## non-crystalline Al$_{2}$O$_{3}$-HfO$_{2}$ (molar ratio 38.9:61.1)
r²SCAN results
remark: a learned potential made the glass
ε$_{s}$: 14.5

## non-crystalline SiO$_{2}$-La$_{2}$O$_{3}$-Al$_{2}$O$_{3}$ (molar ratio 61.1:25:13.9)
r²SCAN results
remark: a learned potential made the glass
ΔE$_{f}$: -3.287 eV/atom

## amorphous Al59Si30La11 oxide
r2SCAN with HSE06's shift results
remark: a learned potential made the glass
real part of the refractive index at 633 nm: 1.670

## non-crystalline Al$_{2}$O$_{3}$-TiO$_{2}$-TeO$_{2}$ (molar ratio 21.2:8.5:70.3)
r2SCAN with HSE06's shift results
remark: a learned potential made the glass
theoretical Tauc bandgap E$_{g}$: 3.71 eV
real part of the refractive index at 633 nm: 2.014